{"formula": "NaKCsI3", "sg": "C2/m, no. 12", "xc": "PBEsol", "enthalpy of formation [eV atom⁻¹]": -1.55}
{"formula": "CuNi2(001) slab", "sg": "C2/c, no. 15", "case": "8.1 Å film", "xc": "PBEsol", "surface energy σ [J m⁻²]": 2.03}
{"formula": "Zn3Cd2MgSe6", "sg": "Cm, no. 8", "xc": "HSE06", "calculated maximum gap around the Fermi energy [eV]": 2.132, "calculated HOMO-LUMO gap [eV]": 2.132}
{"formula": "CuAuBa2As2", "sg": "P-6m2, no. 187", "xc": "PBEsol", "D(E) averaged from about 0.4 eV below to about 0.4 eV above E_F [states/eV per atom]": 0.184}